Computed values

Within HSE06 hybrid DFT, Cu on Al's site in zinc-blende AlP (F-43m) (charge -2) is found to have an on-site force constant of Cu (in any direction) of 5.4 eV/Å².
Within HSE06 hybrid DFT, Cuᵢ in c-BN (in the q = +1 charge state) (remark: from a small supercell, whose images affect the defect strongly) is found to have an on-site force constant of Cu (softest direction) of 5.2 eV/Å², an on-site force constant of Cu (intermediate direction) of 45.2 eV/Å² and an on-site force constant of Cu (stiffest direction) of 45.2 eV/Å².
Interstitial Cu in diamond cubic Si (Fd-3m) (charge +1) was studied in r2SCAN meta-GGA (remark: rough, as an atom is too loosely held to be harmonic), where its on-site force constant of Cu (in any direction) equals 2.6 eV/Å².
Cu_Ga in GaAs (in the q = -2 charge state) was studied in DFT (PBEsol), where its on-site force constant of Cu (in any direction) equals 7.0 eV/Å².
Cuᵢ in cubic BAs (#216) (in the q = +1 charge state) was studied in HSE06 hybrid DFT, where its on-site force constant of Cu (in any direction) equals 7.1 eV/Å².
Within r2SCAN meta-GGA, Cu_In in c-In₂O₃ (indium site of point symmetry S₆, charge-neutral, total spin moment 2 μ_B per defect) is found to have an on-site force constant of Cu (softest direction) of 10.9 eV/Å², an on-site force constant of Cu (intermediate direction) of 13.9 eV/Å² and an on-site force constant of Cu (stiffest direction) of 13.9 eV/Å².
Cu_Al in AlAs (in the q = -2 charge state) was studied in DFT (PBEsol), where its on-site force constant of Cu (in any direction) equals 6.1 eV/Å².
Cuᵢ in corundum (Al₂O₃) (in the q = +1 charge state) was studied in r2SCAN meta-GGA (remark: rough, as an atom is too loosely held to be harmonic), where its on-site force constant of Cu (softest direction) equals 5.4 eV/Å², its on-site force constant of Cu (intermediate direction) equals 5.4 eV/Å² and its on-site force constant of Cu (stiffest direction) equals 18.4 eV/Å².